{"compound": "(10-10) In6N3PAs2 surface", "space_group": "P31m", "system": "film 11.5 angstroms in thickness", "method": "HSE06 hybrid DFT", "calculated lowest direct band-gap energy E_dir [eV]": 0.383}
{"compound": "Pb3MgS4", "space_group": "R-3m", "method": "HISS", "calculated lowest direct band-gap energy E_dir [eV]": 1.379}
{"compound": "(1 0 0) Sn4CdSe5 surface", "space_group": "I4/m", "system": "film 9.3 angstroms in thickness", "method": "HISS", "calculated lowest direct band-gap energy E_dir [eV]": 1.640}
{"compound": "Bi2Sb2S3Te3", "space_group": "Pm", "system": "nanosheet, 1 ML", "method": "HSEsol+SOC", "calculated lowest direct band-gap energy E_dir [eV]": 0.858, "hole effective mass m_h* harmonically averaged over directions [m₀]": 0.391}
{"compound": "TiZrHfS6", "space_group": "Cm", "system": "nanosheet, 2-layer slab", "method": "HSE06+D3", "calculated lowest direct band-gap energy E_dir [eV]": 1.500}
{"compound": "(0 1 0) In2B2As3Sb surface", "space_group": "Cm", "system": "film 9.3 angstroms in thickness", "method": "HSE06 hybrid DFT", "calculated lowest direct band-gap energy E_dir [eV]": 0.934}
{"compound": "(1 1 0) Ca3SrGe2 surface", "space_group": "Pmc2_1", "system": "film 12.8 angstroms in thickness", "method": "r²SCAN+rVV10", "calculated lowest direct band-gap energy E_dir [eV]": 0.402}
{"compound": "SnP2O6F2", "space_group": "P-3", "system": "nanosheet, 2-layer slab", "method": "r²SCAN+D3(BJ)", "calculated lowest direct band-gap energy E_dir [eV]": 5.767}
{"compound": "AgCaSb", "space_group": "Pnma", "method": "HSE06 hybrid DFT", "calculated lowest direct band-gap energy E_dir [eV]": 0.784}
{"compound": "(1 0 0) CdFrP surface", "space_group": "P4/nmm", "system": "film 20.2 angstroms in thickness", "method": "DFT (PBEsol)", "calculated lowest direct band-gap energy E_dir [eV]": 0.275}
{"compound": "BiSb3S3Te3", "space_group": "Pm", "system": "nanosheet, 1 ML", "method": "HSE06+D3", "calculated lowest direct band-gap energy E_dir [eV]": 1.490}
{"compound": "PtNa2S2", "space_group": "Immm", "method": "HSE06 hybrid DFT", "calculated lowest direct band-gap energy E_dir [eV]": 2.662, "hole effective mass m_h* harmonically averaged over directions [m₀]": 1.046}
{"compound": "magnesium selenate", "space_group": "I-4", "method": "r2SCAN meta-GGA", "calculated lowest direct band-gap energy E_dir [eV]": 5.027}
{"compound": "(0 0 1) tetragonal sodium tetrathioantimonate surface", "space_group": "P-42_1c", "system": "film 10.8 angstroms in thickness", "method": "HSE06 hybrid DFT", "calculated lowest direct band-gap energy E_dir [eV]": 3.263}
{"compound": "In2AlSe3", "space_group": "P1", "method": "r²SCAN+rVV10", "calculated lowest direct band-gap energy E_dir [eV]": 1.456}
{"compound": "CdZn4S2Te3", "space_group": "Cm", "method": "HSE06 hybrid DFT", "calculated lowest direct band-gap energy E_dir [eV]": 1.835}
{"compound": "(1 0 0) SnCdRb2Te4 surface", "space_group": "I-42m", "system": "film 4.4 angstroms in thickness", "method": "HSE06 hybrid DFT", "calculated lowest direct band-gap energy E_dir [eV]": 2.450}
{"compound": "HgGeS", "space_group": "P3m1", "system": "(11-20) surface, 5.3 Å film", "method": "DFT (PBEsol)", "calculated lowest direct band-gap energy E_dir [eV]": 0.763}
{"compound": "Sn2S3Se", "space_group": "Cm", "system": "sheet, 2 layers", "method": "rev-vdW-DF2", "calculated lowest direct band-gap energy E_dir [eV]": 0.962}
{"compound": "TaS2H", "space_group": "R3m", "method": "HSE12", "calculated lowest direct band-gap energy E_dir [eV]": 3.273}
{"compound": "Zr3TiS8", "space_group": "R-3m", "system": "sheet, 3 layers", "method": "GW (G₀W₀@r²SCAN)", "calculated lowest direct band-gap energy E_dir [eV]": 1.741}
{"compound": "(0 1 0) IrSbS surface", "space_group": "Pca2_1", "system": "film 18.1 angstroms in thickness", "method": "HSE06 hybrid DFT", "calculated lowest direct band-gap energy E_dir [eV]": 1.008}
{"compound": "CdSnZnO3", "space_group": "P21/m", "system": "(010) surface, 4.4 Å film", "method": "HISS", "remark": "doubtful", "calculated lowest direct band-gap energy E_dir [eV]": 3.314}
{"compound": "GeTe2", "space_group": "I-42d", "system": "(110) surface, 12.4 Å film", "method": "GW (G₀W₀@r²SCAN)", "calculated lowest direct band-gap energy E_dir [eV]": 1.072}
{"compound": "(0 0 1) diyttrium tritelluride surface", "space_group": "Fddd", "system": "film 12.9 angstroms in thickness", "method": "HISS", "calculated lowest direct band-gap energy E_dir [eV]": 2.104}
{"compound": "(1 0 0) actinium oxychloride surface", "space_group": "P4/nmm", "system": "film 4.2 angstroms in thickness", "method": "HSE06 hybrid DFT", "calculated lowest direct band-gap energy E_dir [eV]": 5.867}
{"compound": "InAuTe2", "space_group": "Pccm", "method": "GW (G₀W₀@r²SCAN)", "calculated lowest direct band-gap energy E_dir [eV]": 1.709}
{"compound": "Sb6S3Se2Te4", "space_group": "Cm", "method": "HSEsol", "calculated lowest direct band-gap energy E_dir [eV]": 0.610}
{"compound": "HgTeCl", "space_group": "P-1", "method": "DFT-LDA", "calculated lowest direct band-gap energy E_dir [eV]": 0.782}
{"compound": "HgZn2Te3", "space_group": "I-4m2", "system": "(100) surface, 4.4 Å film", "method": "HSE12", "calculated lowest direct band-gap energy E_dir [eV]": 2.642}
{"compound": "(0 1 0) GaIn4AsSb4 surface", "space_group": "Imm2", "system": "film 9.0 angstroms in thickness", "method": "HISS", "calculated lowest direct band-gap energy E_dir [eV]": 1.239}
{"compound": "KCs2I3", "system": "slab model of the (11-20) surface, approximately 10 Å thick, {110} in cubic notation, with thallium replacing the outermost cesium", "method": "DFT (PBEsol)", "calculated lowest direct band-gap energy E_dir [eV]": 3.121}